Computed values

Calculations on SrZn2O3 (Immm) with PBEsol yield a bulk modulus of 130 GPa. With PET-OMAD-S (machine-learned potential), we obtain for ZnNbPt2 (P4/mmm) a bulk modulus of 199 GPa. With PBEsol, we obtain for Ni5Ge (C2/m) a bulk modulus of 223 GPa. With PET-OMat-S (machine-learned potential), we obtain for WRuNi2 (P4/mmm) a bulk modulus of 248 GPa.